Calculated properties

[vdW-DF2] tetragonal NaLiLa₂Ti₄O₁₂ (I4/mmm, No. 139) (remark: doubtful): hole eff. mass (directional harmonic avg.) = 1.271 m_e
[DFT-PBE] monoclinic ordered Sc₀.₈In₀.₂N (C2/m, No. 12), neutral vacant N site (Va_N) (next to 2 In and 4 Sc), supercell size: 30 atoms: mean radial shift ⟨Δr⟩ of the defect's first neighbours (negative if inward) = 0.049 Å, greatest distance moved by any host atom = 0.139 Å
[DFT-PBEsol] alpha-zirconium, (101̄0) facet, 5.5-Å-thick slab: near-Fermi-level density of states (DOS, window half-width ≈ 0.4 eV) = 1.780 states/eV per atom
[DFT-PBE] monoclinic Hf₂TiVN₄ (P2/m, No. 10), Bi dopant on a vanadium site (Bi_V), 1 of 4 replaced: lattice parameter a = 5.417 Å, cell parameter along the b axis = 3.170 Å, c = 5.511 Å, ⟨d⟩ from the doped site to its 6 NNs = 2.367 Å, lattice volume change on a per-atom basis = 4.994 %
[DFT (r2SCAN)] hexagonal ordered Hf₀.₅Zr₀.₅N (P6̄m2, No. 187), (112̄0) facet, 6.3-Å-thick slab: near-Fermi-level density of states (DOS, window half-width ≈ 0.2 eV) = 0.455 states/eV per atom
[DFT-PBE] HfSn2Se6 (C2/m), sheet, 2 layers: CBM depth below vacuum = 5.59 eV
[DFT-PBE] monoclinic Nb₃Mo₄ (C2/m, No. 12), (110) facet, 13.1-Å-thick slab: near-Fermi-level density of states (DOS, window half-width ≈ 0.2 eV) = 0.730 states/eV per atom
[DFT (r2SCAN)] monoclinic Ge₂ScSbTe₅ (Cm, No. 8), (010) facet, 8.9-Å-thick slab (remark: doubtful: it includes the strain energy of another functional's geometry): specific surface energy = 0.22 J m-2
[PET-MAD-S 1.6 (machine-learned potential)] orthorhombic Mg₆SiSn₂ (Immm, No. 71): formation energy from the elements = -0.23 eV per atom
[DFT-PBE] orthorhombic HfW₂TiO₈ (Cmmm, No. 65), (010) facet, 6.9-Å-thick slab: calculated bandgap energy = 0.00 eV
[optB88-vdW] PtPdSi2 (Pmn21), Zn substituting for Si (site 1 of 2), 1 in 16: near-Fermi-level density of states (DOS, window half-width ≈ 0.4 eV) = 0.232 states/eV per atom
[RPBE] trigonal InGaAlSb₃ (P3m1, No. 156), Pb dopant on an In site (Pb_In), +1% biaxial strain in the (0001) plane (indexed on the ordered cell), 1 in 4: calculated E_LUMO − E_HOMO = 0.000 eV
[DFT-PBEsol] monoclinic Sc₄InAl₂GaN₈ (P2/m, No. 10), Ge dopant on an Al site (Ge_Al), 1 of 4 replaced: lattice parameter a = 5.408 Å, cell parameter along the b axis = 3.094 Å, c = 10.30 Å, ⟨d⟩ from the doped site to its 6 NNs = 2.149 Å, lattice volume change on a per-atom basis = 1.249 %
[PBE+D3(BJ)] 4Hb-tantalum diselenide, sheet, 2L: cleavage energy = 0.64 J m-2
[r²SCAN+rVV10] monoclinic PtPdTe₄ (P2₁/c, No. 14), neutral vacant Te site (Va_Te) (next to 1 Pd, 2 Pt and 1 Te), supercell size: 24 atoms: mean radial shift ⟨Δr⟩ of the defect's first neighbours (negative if inward) = 0.019 Å, greatest distance moved by any host atom = 0.265 Å
[DFT-PBEsol] rhombohedral Al₄PAs₂Sb (R3m, No. 160): lattice parameter a = 4.062 Å, c = 39.92 Å